First-principles data

## gaseous TiCl3I, name: trichloroiodotitanium
ωB97X-D3(BJ) results
Ti-Cl distance (center to ligand): 2.156 Å
Ti-I distance: 2.497 Å
Cl-Ti-Cl angle: 110 degrees
Cl-Ti-I angle: 109 degrees

## amorphous In-Ga-Zn oxide (In:Ga:Zn = 1:3:2), O atom (of a hydroxyl; neighbours Zn at 1.97 Å (which has 4 O), In at 2.11 Å (6 O); H at 0.984 Å; 0.98 Å from the defect) at interstitial H (charge +1; as a hydroxyl; nearest metals Zn at 2.5 Å, In at 2.7 Å, Zn at 2.8 Å, Ga at 3.0 Å and Zn at 3.0 Å), 1 eV broadening, energy scale calibrated to ZnO's measured peak
LAK with a full core hole on r²SCAN geometries results
remark: not checked against measurements; a learned potential made the glass
peak cross-section of the O K-edge absorption (the only peak): 1.58 Mb

## dangling orbital on nitrogen bridging two Si atoms close to where nitrided SiO2 meets the (110) face of silicon, 0.3 Å into the amorphous SiO2 from interface 2, total charge +1, reaction: N-H + H in a bond of the channel → bare N + H2
r²SCAN + harmonic transition-state theory results
remark: one path at one site in one model; a route with other bond changes is lower; only H's modes are counted; no tunnelling; not checked against measurements
kinetic isotope effect on the forward rate, hydrogen over deuterium (at 125 °C): 3.3
kinetic isotope effect on the forward rate, hydrogen over deuterium (at 400 °C): 2.3
kinetic isotope effect on the reverse rate, hydrogen over deuterium (at 125 °C): 1.9
kinetic isotope effect on the reverse rate, hydrogen over deuterium (at 400 °C): 2.0

## gas-phase dissociative ionization e⁻ + Al(vinyl)Cl2 → Al(vinyl)Cl⁺ + Cl + 2 e⁻
CCSD(T)//ωB97X-D3(BJ) results
remark: not checked against measurements
thermochemical threshold energy at 0 K: 12.13 eV

## Li-Pd-Al compound Li2PdAl [F-43m]
RPBE + Boltzmann transport results
remark: the same calculation in r2SCAN missed its lab check
electron mean free path at 295 K, as ρλ over the phonon-limited resistivity: 10.7 nm
current-weighted electron mean free path at 295 K: 11.3 nm

## the reaction CFC(O)O* → CC(O)O* + F* on Ir(111)
r²SCAN+rVV10//rev-vdW-DF2 results
remark: not checked against measurements
reaction energy (each species adsorbed separately): -0.07 eV

## reaction Hdmap* → dmap* + H* on Al-terminated θ-CuAl2(001), Hdmap: 1-dimethylamino-2-propanol, dmap: 1-dimethylamino-2-propoxide
harmonic transition-state theory on optB88-vdW//rev-vdW-DF2 results
remark: the same calculation in rev-vdW-DF2 missed its lab check on barriers
log10 of the forward rate constant in s⁻¹ (200 °C): 12.1
log10 of the forward rate constant in s⁻¹ (300 °C): 12.2
log10 of the forward rate constant in s⁻¹ (400 °C): 12.4
log10 of the backward rate constant in s⁻¹ (300 °C, per site at unit coverages): -1.2
log10 of the reaction probability per collision from the gas (300 °C): 0.0

## SiH2(SiH3)-SiH3 + H2O (aqueous Si–Si cleavage assisted by H2NCH2CH2NH2, Si cluster model), 3 additional explicit water molecules, 1 M etchant, associative mechanism
ωB97M-V/SMD//B3LYP-D4 results
remark: this method missed its lab check; the change with temperature is unreliable
Gibbs energy barrier at 80 °C (largest rise from the reactants or any minimum reached first): 80.7 kJ/mol
log10 of the Eyring rate per bond in s⁻¹ (80 °C, 1 mol/L of etchant): 0.9